Calculated properties

r2SCAN+rVV10 predicts that a shorted capacitor of tetragonal (P4mm) BaTiO3 (001) between Pt(001) electrodes (17 cation planes thick, ending in TiO2, fcc Pt strained to fit the film, abrupt single-domain model, with Hf in place of all the outermost cations at its top interface, polarized toward the top interface, reached by spontaneous reversal from the opposite polarity, planes counted from the interface that the polarization points away from) (remark: not checked against measurements) has a mean cation Bader charge in cation plane 7 of 2.29 e, a mean cation Bader charge in cation plane 8 of 1.56 e, a mean cation Bader charge in cation plane 9 of 2.28 e, a mean cation Bader charge in cation plane 10 of 1.56 e, a mean cation Bader charge in cation plane 11 of 2.29 e and a mean cation Bader charge in cation plane 12 of 1.56 e.

rev-vdW-DF2 predicts that atomic Cl adsorbed on Al/Ni-terminated NiAl(110) precovered with 5.3 C2H5 per nm² (0.94 nm² cell) (remark: this method missed its lab check on clean surfaces; the layer rearranges into a lower form than its reference) has an adsorption energy (negative if bound) of -3.39 eV and a change in adsorption energy from the clean surface (positive if weaker) of -0.07 eV.

HISS + one-dimensional multiphonon theory with HSE06 coupling predicts that Cu on Ga's site in CuAu-I ordered InGaAs2 in P-4m2 (net spin 1 μB at charge -1 and 0 μB at charge -2) (remark: from an extrapolated curve; other routes probably dominate; such values missed their lab check badly, and real capture can be far faster) has a direct multiphonon capture cross-section at 300 K (hole capture at charge -2) of 7.8e-21 cm².

r2SCAN meta-GGA predicts that an O atom (bonded to 3 In; 3.88 Å from the defect) at an O vacancy (charge 0; the missing O was bonded to 2 In and 2 Zn; nearest metals Zn at 1.5 Å, In at 1.9 Å, In at 2.3 Å, Zn at 2.3 Å and Zn at 3.5 Å) in amorphous In-Ga-Zn oxide (In:Ga:Zn = 3:1:1) (remark: such values missed their lab check; a learned potential made the glass; it may ionize in a larger cell) has a quadrupole coupling C_Q of ¹⁷O of 3.89 MHz and a field-gradient asymmetry η of 0.38.

r2SCAN+rVV10//rev-vdW-DF2 gives V(C5H5)2F(cr) (molecular crystal, space group P2/c, 4 formula units per primitive cell) (remark: the same calculation in rev-vdW-DF2 missed its lab check on differences between like compounds) a static sublimation energy (no vibrations) of 113.3 kJ/mol and a sublimation enthalpy at 298 K of 106.9 kJ/mol.

LAK on r2SCAN geometries predicts that an O atom (bonded to 4 In at 2.21 to 2.29 Å) in amorphous ternary oxide containing indium and zinc in a mole ratio of 5 to 1 (defect-free, quenched sample 7) (remark: such values missed their lab check; a learned potential made the glass) has a quadrupole coupling C_Q of ¹⁷O of 2.34 MHz.

r2SCAN meta-GGA predicts that Cd on In's site next to Sn on In's site in zinc-blende InP in F-43m (charge 0) has a Bader charge of P (one atom 1.4 Å from the defect's centre) of -0.81 e, a Bader charge of P (mean over 4 atoms 3.3 Å from the defect's centre) of -0.81 e, a Bader charge of In (mean over 4 atoms 3.6 Å from the defect's centre) of 0.82 e, a Bader charge of P (mean over 2 atoms 4.4 Å from the defect's centre) of -0.82 e, a Bader charge of In (mean over 4 atoms 5.5 Å from the defect's centre) of 0.82 e and a Bader charge of In (one atom 6.2 Å from the defect's centre) of 0.82 e.

harmonic transition-state theory on rev-vdW-DF2 predicts that the reaction Co(Me-amd)2* → Co(CH3NC(CH3)NCH2)(Me-amd)* + H* on Co/Si-terminated CoSi(100) precovered with 14.1 Si per nm² (1.56 nm² cell, Me-amd: N,N'-dimethylacetamidinate) (remark: this method missed its lab check on clean surfaces' barriers; the surface itself rearranges; may be too fast, as any rise to the separated fragments isn't counted) has a log10 of the forward rate constant in s⁻¹ (200 °C) of -0.2, a log10 of the forward rate constant in s⁻¹ (300 °C) of 2.1, a log10 of the forward rate constant in s⁻¹ (400 °C) of 3.7 and a log10 of the reaction probability per collision from the gas (300 °C) of 0.0.

r2SCAN on r2SCAN+rVV10 geometries predicts that a surface O atom (bonded to H and 3 Hf; 1.1 Å below the adsorbate-free surface's top heavy atom) beside reacted PCl3 (split into Cl2P (on Hf and O) and Cl (on Hf)) on surface-hydroxylated m-HfO2(-111) (2.3 OH_t and 2.3 OH_br per nm²) (coverage 0.76 per nm²) (remark: other products may be lower) has a Bader charge of O (ground state) of -1.38 e and a Bader charge of O (with the core hole, counting its charge) of -0.87 e.

r2SCAN meta-GGA predicts that Hf0.5Zr0.5O2:(Sr,W) in the polar Pca2₁ phase, on 3.12% and 3.12% of cation sites respectively (stress-free, one quasi-random Hf15Zr15SrWO64 cell) (remark: not checked against measurements) has a mean optical permittivity of 4.90.

PW6B95-D3(BJ)//ωB97X-D3(BJ) predicts that the reaction of TiF4 with CH3CH2OH to form Ti(CH3CH2O)F3 and HF in the gas phase (remark: the same calculation in ωB97M-V missed its lab check on transition metals' reaction enthalpies) has a reaction enthalpy at 298 K of 15.3 kJ/mol.

r2SCAN meta-GGA predicts that migration of the Ga interstitial in zircon (ZrSiO4) (path: the lowest for long-range travel along one line, charge +3) (remark: not checked against measurements) has a migration barrier of 0.29 eV, a migration volume (positive if pressure raises the barrier) of 1.8 Å³, a slope of the migration barrier with tensile biaxial strain in the (001) plane of -55 meV/% and a slope of the migration barrier with tensile strain under uniaxial stress along [100] of -26 meV/%.

PBEsol on HSE06 geometries predicts that a Si vacancy (charge 0; 4.6 Å into the Si from the interface; nearest its centre are Si at 0.6 Å, Si at 2.0 Å and Si at 2.3 Å) in a stack of HfO2 on Si(001) (remark: atoms' shifts narrowly missed their lab check; one small model of the interface; atoms move off their sites; the defect has rebonded away from its first site) has an initial-state Si 2p binding-energy shift caused by the defect (one atom 4.0 Å from the defect's centre, the 2nd highest in value of 3 sorts there) of -0.11 eV and an initial-state Si 2p binding-energy shift caused by the defect (one atom 4.0 Å from the defect's centre, the highest in value of 3 sorts there) of 0.16 eV.

HSE06 ΔSCF on r2SCAN+rVV10 geometries gives an O atom (bonded to H and C; accepting an H bond from O, donating 2 H bonds to O) of intact adsorbed 2,2,6,6-tetramethyl-3,5-heptanedione (enol) on amorphous Al2O3 surface at a coverage of 7.2 OH per nm² (coverage 0.45 per nm²) (remark: its lab check passed, but had no case like this; one small patch, and a learned potential made the glass; the surface is metastable, as it has a lower form) a core-level O 1s binding energy (from the vacuum level of the adsorbate-free surface, calibrated to one measured line) of 538.90 eV and a core-level O 1s binding-energy shift (relative to the substrate's own line) of 2.91 eV.

r2SCAN+rVV10 predicts that an S vacancy near the interface of amorphous SiO2 on monolayer MoS2 (1.5 Å into the monolayer MoS2 from interface 1, at a site bonded to 3 Mo) (remark: one site in one model; one charge is only metastable; a nearby site is lower; a lower state of another sort isn't counted; includes a wider rearrangement of the stack; not converged with the cell's size; a broken-symmetry spin state; the same calculation in HSE06 missed its lab check) has a transition level above valence band of monolayer MoS2 (-1/-2) of 2.09 eV.

r2SCAN meta-GGA gives the Mg-vacancy pair (Mg(Si)–Vac(O)) in α-quartz SiO2 in P3_221 (net spin 0 μB at charge +2 and 1 μB at charge +1, in a metastable form at charge +1) (remark: it has rearranged away from the named sites; an unsure charge correction) a mass-weighted displacement ΔQ between the charge states (+2/+1) of 9.39 amu^½ Å and a largest displacement of an atom between the charge states (+2/+1) of 1.13 Å.

PBEsol on HSE06 geometries predicts that the S-Zr pair (S(N)–Zr(Al)) in w-AlN (charge +1, spin 1/2, about Cs symmetry, nucleus: Al with 4 N at 1.86 to 1.96 Å, 2.84 Å from the atom with the most spin) (remark: the isotropic part lacks core polarization) has an isotropic ²⁷Al hyperfine coupling a of 25.1 MHz and an axial ²⁷Al hyperfine coupling b (A∥ = a + 2b) of 0.34 MHz.

RPBE on r2SCAN geometries predicts that vacancy-mediated Zr diffusion in HfB2 in P6/mmm (on Hf's site, paired with a vacancy of Hf) (remark: not checked against measurements; may not be converged with the cell's size) has a solute-vacancy binding energy (positive if they attract) of -0.01 eV.

harmonic transition-state theory on RPBE//rev-vdW-DF2 predicts that Ir(acac)2(ads) + O(ads) → Ir(acac)(ads) + CH3C(O)2CHC(CH3)O(ads) on Ir(100) (acac: acetylacetonate) (remark: the saddle is only one stage's, and another may be higher; the barrier may be too low, as DFT didn't follow the whole path; the barrier may be far too high, as the path may not begin at the reactant's lowest pose; DFT didn't follow the whole path; the saddle is mainly another motion than the bond's breaking) has a log10 of the forward rate constant in s⁻¹ (200 °C, per site at unit coverages) of -1.8, a log10 of the forward rate constant in s⁻¹ (300 °C, per site at unit coverages) of 0.7, a log10 of the forward rate constant in s⁻¹ (400 °C, per site at unit coverages) of 2.4 and a log10 of the backward rate constant in s⁻¹ (300 °C, per site at unit coverages) of 4.4.

r2SCAN meta-GGA predicts that the C-O pair (C(i)–O(i)) in 4H-SiC (net spin 1 μB at charge -1 and 0 μB at charge -2) (remark: such barriers missed their lab check, and real ones can be far lower) has a classical capture barrier from the configuration-coordinate curves (electron capture at charge -1) of 0.26 eV, a Marcus capture barrier (electron capture at charge -1) of 0.14 eV and a Marcus capture barrier (hole capture at charge -2) of 1.44 eV.

HSE06 hybrid DFT predicts that the Y-H pair (Y(Ti)–H(i)) in anatase TiO2 (charge +1, spin 1/2, about Cs symmetry, nucleus: Ti with 6 O at 1.82 to 2.13 Å, 2.13 Å from the atom with the most spin) (remark: a lower, rearranged state exists) has a net p spin on the atom (in its PAW sphere) of -0.003 electrons and a net d spin on the atom (in its PAW sphere) of -0.019 electrons.

LAK on r2SCAN geometries predicts that an O atom (bonded to 3 In and 1 Zn at 1.98 to 2.27 Å) in amorphous ternary oxide containing indium and zinc in a mole ratio of 2 to 1 (defect-free, quenched sample 6) (remark: such values missed their lab check; a learned potential made the glass) has a quadrupole coupling C_Q of ¹⁷O of -2.83 MHz.

r2SCAN-D4//ωB97X-D3(BJ) predicts that the gas-phase protolysis Ru(Me-amd)2(CO)2 + N2H4 → Ru(Me-amd)(NH2NH)(CO)2 + HMe-amd (HMe-amd: N,N'-dimethylacetamidine, Me-amd: N,N'-dimethylacetamidinate) (remark: the same calculation in ωB97M-V missed its lab check on transition metals' reaction enthalpies) has a reaction enthalpy at 298 K of 42.9 kJ/mol.

binary-encounter-Bethe (BEB) theory on G0W0 levels//ωB97X-D3(BJ) predicts that gaseous GaBrI (name: bromoiodogallium) (remark: this method missed its lab check) has a peak total electron-impact ionization cross section of 13.1 Å².